Simulation summary

r2SCAN meta-GGA predicts that interstitial hydrogen in amorphous indium yttrium oxide (In:Y = 5:1) (remark: a learned potential made the glass; not checked against measurements; some of its traps are shallow in r2SCAN, and may ionise in a larger cell) has a σ[E(OH + 2 adjacent trapped e⁻) − E(hydride)] across sites for q = -1 of 0.39 eV. r2SCAN meta-GGA predicts that interstitial H in amorphous In-Sn-Zn-O with an In:Sn:Zn atomic ratio of 4:1:1 (remark: a learned potential made the glass; not checked against measurements; some of its traps are shallow in r2SCAN, and may ionise in a larger cell) has a σ[E(OH + 2 adjacent trapped e⁻) − E(hydride)] across sites for q = -1 of 0.54 eV. HSE06 hybrid DFT gives interstitial H in amorphous In-Ta oxide (In:Ta = 5:1) (remark: a learned potential made the glass; not checked against measurements; some of its traps are shallow in r2SCAN, and may ionise in a larger cell) a σ[E(OH + 2 adjacent trapped e⁻) − E(hydride)] across sites for q = -1 of 0.44 eV.